DFT results

CdZnTeSe (space group R3m) by SCAN (remark: doubtful: it includes the strain energy of another functional's geometry) => mixing energy relative to CdZnSe2 and CdZnTe2 in the R3m structure -13.15 meV atom⁻¹